DD-r2SCAN predicts that Ag on Ga's site in beta-Ga2O3 (space group C2/m) (on the Ga site with 6 O neighbours at a mean 2.00 Å, net spin 1 μB at charge +1 and 2 μB at charge 0) (remark: such values missed their lab check) has a vertical photoluminescence energy for electron capture at charge +1 of 2.97 eV and a vertical defect-to-conduction-band transition energy, initial charge 0 of 5.02 eV.
PBEsol predicts that the band of the rock of SiH3 bonded to Ge (4 modes per cell) at the reacting site after the step Si2H6(g) → SiH3* + SiH3* (at the two atoms of one dimer (bare Ge and bare Ge)) on Si(001)-(2×1):H surface (termination intact outside the sites involved) (computational cell 2.4 nm² in area) (remark: not checked against measurements; the product may have lower forms; rough, from few k-points) has a per-cell infrared absorption intensity summed over x and y in the surface plane of 59 km/mol.
DD-RSH-CAM gives interstitial H in diamond-cubic Ge (space group Fd-3m) (remark: an unsure finite-size correction; spin-orbit coupling matters here, and is left out; this method missed its lab check) a (1+/1-) defect level above the top of the valence band of 0.35 eV and a (1+/1-) defect level below the bottom of the conduction band of 0.37 eV.
RPBE predicts that a lone iridium adatom at an A step on Ir(111) whose edge has ruthenium in every second site (remark: the same calculation in r2SCAN+rVV10 missed its lab check on metal adatoms; the added element's arrangement is assumed) has an adsorption energy at the base of the step, with respect to an isolated atom (negative means binding) of -6.189 eV.
RPBE//r2SCAN+rVV10 predicts that the removal of one surface atom as MoCl5(g) on single-layer MoS2 with 11.5 adsorbed Cl atoms per nm² (periodic surface cell, 1.40 nm² in area) (remark: not checked against measurements; a rebuilt layer, which a real surface needn't reach; an upper bound) has a removal energy at the easiest site found, with any ligands taken from the surface of -0.63 eV.
r2SCAN-D4/SMD//B3LYP-D4 with no outer waters and a literature proton hydration energy predicts that the reaction [B(HO2)(OH)3]⁻(aq) ⇌ [B(O2)(OH)3]²⁻(aq) + H⁺(aq) (ligand, in any protonation state: peroxide) (remark: the same calculation in ωB97M-V/SMD missed its lab check; the method's mean absolute error on like measurements is 4.0 log units) has an acidity constant pK_a at 25 °C of 24.3.
optB88-vdW//r2SCAN+rVV10 gives the reaction [C2H5O]* + Hf(OtBu)4 → OtBu* + [C2H5O]Hf(OtBu)3 (Hf(OtBu)4 = tetrakis(tert-butoxo)hafnium) at a full inhibitor layer of ethanol (bound by EtOH + OH* → C2H5O* + H2O; 5.9 per nm²) on a-HfO2 with a surface OH coverage of 6.7 per nm² (1.19 nm² of surface per supercell) (remark: not checked against measurements; in the adsorbed product the ligand only bridges to the surface; one patch of a glass that a learned potential made) a ΔE, separated reactants → adsorbed products of 1.12 eV.
PBE0-D3(BJ)/SMD//B3LYP-D4 predicts that Ge-Ge scission by HF2⁻(aq) (Ge model cluster: Ge(GeH3)3-GeH3) (explicit solvation by 3 extra waters, 1 molar etchant, direct channel, not via an adduct) (remark: this method missed its lab check; ωB97M-V's barriers for Ge and SiGe are far above those from measured etch rates) has a largest free energy barrier at 25 °C measured from the reactants or any preceding minimum of 176.1 kJ/mol and a log₁₀(k_TST/s⁻¹) per bond (25 °C, [etchant] = 1 M) of -18.1.
ωB97M-V//ωB97X-D3(BJ) predicts that the gas-phase dissociative electron attachment e⁻ + SnMe3(NC4H8) → SnMe2(NC4H8) + CH3⁻ (ligand: pyrrolidino) (remark: not checked against measurements) has a thermochemical threshold at 0 K of 2.80 eV.
B2GP-PLYP-D3(BJ)//ωB97X-D3(BJ) gives the gas-phase dissociative electron attachment e⁻ + Ag(PF3) → Ag⁻ + PF3 (remark: not checked against measurements) a thermochemical threshold at 0 K of -1.05 eV.
PBEsol on r2SCAN+rVV10 geometries gives a freestanding (110)-oriented rutile GeO2 (P42/mnm) film 4 cation layers thick (cell: 2×1, cell area: 36 Å², H2O uptake: 1 per face per cell) (remark: not checked against measurements) a formation energy from bulk rutile (P42/mnm) and free H2O molecules at 0 K of 114.3 meV per cation.
r2SCAN gives the metal with the most spin at an O vacancy holding one H (charge 0; with one electron trapped on metals) in amorphous In-Ga-Zn oxide (In:Ga:Zn = 1:3:6) (remark: not checked against measurements; a learned potential made the glass; this method's Ga and In couplings were 30 to 70% too small in two measured radicals; the isotropic part lacks core polarization; such forms are almost never the stable ones; some sites may ionize in a larger cell) an isotropic ⁶⁹Ga hyperfine coupling (mean over 9 sites where that is Ga) of 1780 MHz, an isotropic ⁶⁹Ga hyperfine coupling (lowest of 9 sites where that is Ga) of 1009 MHz, an isotropic ⁶⁹Ga hyperfine coupling (highest of 9 sites where that is Ga) of 2588 MHz and a scatter (1σ) of the isotropic ⁶⁹Ga hyperfine coupling (over 9 sites where that is Ga) of 673 MHz.
DD-r2SCAN predicts that As at a substitutional site complexed with a vacancy (As_C–V_C) in cubic diamond (carbon) (ground-state configuration in each charge state) has a lowest eigenvalue of the elastic dipole tensor in charge state 0 (positive for lattice expansion) of -18.0 eV, a middle principal value of the elastic dipole tensor P_ij at q = 0 (positive = expands the crystal) of 28.6 eV and a P_1 in the 0 charge state (elastic dipole principal values ordered P_1 ≥ P_2 ≥ P_3, positive for dilatation of the crystal) of 33.8 eV.
ωB97M-V/SMD//B3LYP-D4 gives the HCl + Ti(OH)3(OTiF3) reaction yielding TiF3Cl + Ti(OH)4 in water (pure water as a continuum only, non-dissociated solutes at 1 mol/L) (remark: checked against only a few measurements) a Gibbs free energy change for the reaction at 25 °C of 15.8 kJ/mol and an electronic energy of reaction of 25.8 kJ/mol.
RPBE gives the (30-35) twin boundary in TaN of WC structure type (remark: not checked against measurements; a lower structure may exist) a GB energy of 1.864 J m⁻².
rev-vdW-DF2 gives H_ad on NiSi2(111) (Si termination) (hydrogen overlayer of 9.8 atoms/nm² (5 per cell), most loosely bound atom at its most stable binding site, others left adsorbed) a maximum displacement of a substrate atom due to all H atoms in the supercell of 0.19 Å and a total strain energy of the substrate in the simulation cell, arising from all its H atoms of 0.34 eV.